Calculated properties

- beryllium zinc selenide BeZn3Se4 (#160), substitutional Cl on the Se site (site 4 of 4), 1/16 substitution: rMS-RPBEl theoretical widest gap near the Fermi level 1.687 eV, theoretical gap between filled and empty levels 0.000 eV
- tungsten vanadium iridium oxide WV2IrO8 (#44), (0 1 0) face, 9.9 Å thick film: EV93 work function 4.67 eV
- sodium holmium chloride Na3HoCl6 (#14), (0 1 0) face, 7.2 Å thick film: HLE17 theoretical band gap 0.67 eV
- TiAl3 (P63/mmc), neutral Al-on-Ti antisite, 48-atom cell, Ti-rich: DFT-LDA (remark: doubtful: it includes the strain energy of another functional's geometry) formation energy 1.96 eV
- intermetallic MgAuAg3 (#15), substitutional Cu on the Mg site, 1/6 substitution: BEEF-vdW density of states within about 0.4 eV of the Fermi level 0.267 states/eV per atom
- (1 0 0) intermetallic Ni5Al3 surface (#55), 9.9 Å thick film: GGA-PBEsol surface energy 2.43 J/m2
- yttrium tungsten oxide Y3WO7 (#20), neutral vacant O site (site 2 of 5), 44 atoms per supercell, pure elements as reference: r2SCAN meta-GGA formation energy 2.62 eV
- strontium magnesium fluoride SrMg2F6 (#162): GGA-PBEsol elastic constant C33 88.25 GPa, elastic constant C44 41.75 GPa, Poisson's ratio (Hill average) 0.303, longitudinal speed of sound in a polycrystal 5.808 km/s, transverse speed of sound in a polycrystal 3.084 km/s, elastic Debye temperature 429.3 K
- rubidium tin arsenide Rb2SnAs2 (#72), substitutional Ga on the Sn site, Ga doping level: 10%: DFT-LDA (remark: doubtful: the moment doesn't fit the electron count, so bands are partly filled on this k-mesh) net spin moment of the cell 0.583 μB, largest spin moment on one atom 0.108 μB
- CaGe2O5 (#55), substitutional Cd on the Ge site (5-fold site), 1/8 substitution: rVV10+U theoretical widest gap near the Fermi level 2.286 eV, theoretical gap between filled and empty levels 0.331 eV
- Nb4VGa3 (I4/mcm), (100) surface, 10.1 Å film: HISS density of states within about 0.2 eV of the Fermi level 0.544 states/eV per atom
- strontium zinc phosphide SrZn2P2 (#164): r2SCAN meta-GGA volume 20.5 Å³/atom
- Ti3Au2In (P4/mmm), neutral In interstitial, 24-atom cell: r2SCAN meta-GGA (remark: doubtful) net spin moment of the cell 12.19 μB
- Pt2NiCuAl6 (Cm), (010) surface, 6.2 Å film: HSE06 hybrid DFT work function 4.62 eV
- intermetallic Zr5AlSn2 (#15), neutral Zr on the Al site, 32 atoms per supercell, pure elements as reference: r2SCAN meta-GGA formation energy 2.66 eV
- Nb5AsTe2 (P1), middle pair: r2SCAN meta-GGA density of states within about 0.4 eV of the Fermi level 0.576 states/eV per atom, interaction energy of the pair (negative for attraction) -0.556 eV
- AgAuBr4Cu4I4 (#44): GFN1-xTB (tight binding) volume 31.4 Å³/atom
- Ti2ZnN (P63/mmc), Pb substituting for Ti, 1 in 16: GGA-PBEsol density of states within about 0.4 eV of the Fermi level 0.503 states/eV per atom
- Al2As2In6PSb5 (#44): r2SCAN meta-GGA volume 30.7 Å³/atom
- (0 1 0) intermetallic PdNi3 surface (#12), 5.2 Å thick film: DFT-LDA net magnetic moment 0.63 μB/atom
- ordered BaSe1.5S0.5 (#1), substitutional Bi on the Se site (site 2 of 3), 1/18 substitution: r²SCAN+D4 theoretical gap between filled and empty levels 0.000 eV
- chalcopyrite ZnSnP2 (I-42d), Ni substituting for Zn, 1 in 8: r2SCAN meta-GGA lattice constant a 5.630 Å, lattice constant c 11.24 Å, mean distance from the doped site to its 4 nearest neighbours 2.222 Å, change in volume per atom -1.311 %
- scandium bismuth oxide ScBi3O6 (#14): GGA-PBEsol formation energy -1.80 eV/atom
- (1 1 0) intermetallic TiRhCoZn surface (#216), 10.4 Å thick film: r2SCAN meta-GGA work function 4.54 eV